Simulation summary

DFT-PBEsol run on Ba2LiGaO4 in P4/mmm, on the lattice of Ba2LiInO4 finished: nearest-neighbor distance averaged over all atoms = 2.168 Å, avg. NN distance at the Ga site (6 neighbors) = 2.124 Å